Compound, System, Functional, Remark, Vacuum level offset ΔE_vac (positive polar face minus negative polar face) [eV]
"slab model of the orthorhombic Pca21 Hf0.5Zr0.5O2 (001) surface (free-standing, 6 cation layers)", "polar axis c, Hf and Zr in alternate planes, with 1 HF taken up on each face per 26 Å² cell, faces named by its polarization as cut", r2SCAN on r2SCAN+rVV10 geometries, "not checked against measurements; the film left that phase as it relaxed, and what it became depends on the search; sensitive to the arrangement of H", 0.00